Formula & Space group & System & Theory & Remark & Result & measured \\
\hline
In2Al2STe3 & P3m1 & +1% biaxial strain in the (0001) plane & rev-vdW-DF2 & - & directionally averaged hole effective mass (harmonic mean) 0.149 m0; strain energy 1.392 meV/atom; ⟨σ∥⟩ (tension positive) 0.717 GPa & - \\
MgZn5Se2Te4 & P3m1, trigonal & (0001) biaxial strain, ε = -2.4% & TASK & - & theoretical smallest direct gap 1.976 eV & - \\
CdGa4Sb4Se & Cm, monoclinic & - & SevenNet-0 (machine-learned potential) & - & arithmetic mean of the Voigt and Reuss shear moduli 14.82 GPa; Hill-averaged Young's modulus 39.59 GPa; VRH Poisson's ratio 0.335; longitudinal wave speed cL in a polycrystal 3.362 km/s; vt (polycrystal) 1.674 km/s; elastic-constant Debye temperature TD 179.9 K & - \\
C6HF5O & Cc, monoclinic & under uniaxial strain of -2% in the [100] direction & HSE06+D3(BJ) & doubtful: the cell isn't fully relaxed & CBM effective mass 0.64 m0 & - \\
Ti2Mo5 & I4/mmm, tetragonal & - & SevenNet-l3i5 (machine-learned potential) & - & elastic stiffness constant C44 34.91 GPa; VRH Poisson's ratio 0.407; longitudinal wave speed cL in a polycrystal 5.466 km/s; vt (polycrystal) 2.166 km/s; elastic-constant Debye temperature TD 290.5 K & - \\
KNiRhCl6 & P-31m & - & DFT-LDA & - & magnetic moment 0.22 Bohr magnetons per atom & - \\
CrCu3 & Pm-3m, cubic & with the lattice vectors of CrIr3 & GGA-PBEsol & - & bulk modulus 86 GPa & - \\
L10 MnGa & P4/mmm, tetragonal & under uniaxial strain of +3% in the [110] direction & GGA-PBEsol & not the ground state & average transverse strain -1.252 % & - \\
GeBi2Te4 & R-3m & - & B1WC & - & theoretical band gap Eg 1.18 eV & band gap = 0.2 eV (0 K) \\
RbErS2 & P6_3/mmc, hexagonal & with the lattice vectors of CsErS2 & GGA-PBEsol & - & largest atomic spin magnetic moment 2.777 Bohr magnetons & - \\
Ti3Se4 & C2/m & +1.2% shear strain between [010] and [001] & r²SCAN & doubtful & largest atomic spin magnetic moment 0.585 Bohr magnetons & - \\
PbMnZnF6 & P312, trigonal & - & B3LYP & - & magnetic moment 0.56 Bohr magnetons per atom & - \\
C10H6Br2AgCl4N2 & P-1, triclinic & external pressure of 1 GPa & HSE06+D3(BJ) & doubtful: the cell isn't fully relaxed & theoretical band gap Eg 0.00 eV & - \\
Nb6WPd & I4/mmm, tetragonal & - & HSE & - & mean density of states in a window of roughly ±0.2 eV centred on EF 0.553 states/eV per atom; arithmetic mean of the Voigt and Reuss shear moduli 67.87 GPa; Hill-averaged Young's modulus 183.5 GPa; elastic stiffness constant C11 306.0 GPa; elastic stiffness constant C12 167.5 GPa; elastic stiffness constant C13 155.5 GPa & - \\
zirconium monosulfide & P4/nmm, tetragonal & (110) biaxial strain, ε = +1.5% & HSE & - & mean density of states in a window of roughly ±0.2 eV centred on EF 0.494 states/eV per atom & - \\
Mg4Pt2GaPb & P-6m2 & - & r²SCAN & - & reflectivity at 589 nm 55.02 %; optical constant n at 589 nm 3.095; optical constant k at λ = 589 nm 3.280; optical constant k at λ = 193 nm 1.940 & - \\